Computed values

interstitial F in the subsurface of Co/Si-terminated CoSi(100), energetically most favourable site up to 2.15 Å into the slab, at 1.3 F atoms per square nanometre by BEEF-vdW on rescaled rev-vdW-DF2 geometries (remark: the same calculation in rev-vdW-DF2 missed its lab check on pure metals) → energy relative to adsorbed F 5.26 eV
subsurface F_i in Mo3Si(110) (Si termination), adsorbate density 4.4 F nm⁻² (3/cell), lowest-energy subsurface position of the weakest-bound atom for depths down to 2.15 Å, remaining adsorbates on the surface by BEEF-vdW on rescaled rev-vdW-DF2 geometries (remark: the same calculation in rev-vdW-DF2 missed its lab check on pure metals) → energy relative to adsorbed F 5.18 eV
subsurface interstitial F under the Si/Ti-terminated C54-TiSi2(131) surface, axes a < b < c, the most weakly bound atom of an adsorbed layer of 9.5 F atoms/nm² (7 per cell), with the others left on the surface, most stable site 2.15 to 4.3 Å deep by RPBE on rescaled rev-vdW-DF2 geometries (remark: the same calculation in rev-vdW-DF2 missed its lab check on pure metals; metastable, as a structure with a displaced host atom lies lower; reference state: metastable, as a structure with a displaced host atom lies lower) → energy relative to adsorbed F 3.45 eV
subsurface F_i in PtSi(011) (Si termination), b shortest, c longest (b < a < c), F layer of 10.1 nm⁻², 8 per cell, least tightly bound atom in the most stable site between 2.37 and 4.73 Å below the surface, with the others still on the surface by RPBE on rescaled rev-vdW-DF2 geometries (remark: the same calculation in rev-vdW-DF2 missed its lab check on pure metals; the layer reconstructs the surface, and other reconstructions may be lower; metastable, as a structure with a displaced host atom lies lower; reference state: metastable, as a structure with a displaced host atom lies lower) → energy relative to adsorbed F 3.87 eV
subsurface F_i in TaSi2(10-12) (Si termination), adsorbate density 9.8 F nm⁻² (10/cell), lowest-energy subsurface position of the weakest-bound atom for depths down to 2.15 Å, remaining adsorbates on the surface by RPBE on rescaled rev-vdW-DF2 geometries (remark: the same calculation in rev-vdW-DF2 missed its lab check on pure metals; the layer reconstructs the surface, and other reconstructions may be lower; metastable, as a structure with a displaced host atom lies over 1 eV lower; reference state: metastable, as a structure with a displaced host atom lies lower) → energy relative to adsorbed F 3.09 eV
subsurface interstitial F under the Pt(111) surface, the most weakly bound atom of an adsorbed layer of 4.2 F atoms/nm² (2 per cell), with the others left on the surface, most stable site up to 2.15 Å deep by r2SCAN+rVV10 on rescaled rev-vdW-DF2 geometries (remark: the same calculation in rev-vdW-DF2 missed its lab check on pure metals; metastable, as a structure with a displaced host atom lies lower) → energy relative to adsorbed F 2.65 eV
subsurface interstitial F under the Al/Ni-terminated NiAl(110) surface, the most weakly bound atom of an adsorbed layer of 5.7 F atoms/nm² (4 per cell), with the others left on the surface, most stable site 2.15 to 4.3 Å deep by RPBE on rescaled rev-vdW-DF2 geometries (remark: the same calculation in rev-vdW-DF2 missed its lab check on pure metals; metastable, as a structure with a displaced host atom lies over 1 eV lower) → energy relative to adsorbed F 3.23 eV